Calculated properties

ωB97M-V/SMD//B3LYP-D4 run on first intermediate in the aqueous cleavage of the Ta-N bond of TaO(OH)2-NHTaO(OH)2 (a cluster model of the oxidised surface of a nitride of Ta) by H3PO4, 3 further explicit waters, etchant at 1 mol/L, a path on which the metal first binds the new group; at this point: with the bond whole and a new group other than water on the metal finished: Ta-N Wiberg bond order (bond to the leaving group) = 0.50, intrinsic atomic orbital charge on the central Ta = 1.98 e, intrinsic atomic orbital charge on the leaving N = -0.95 e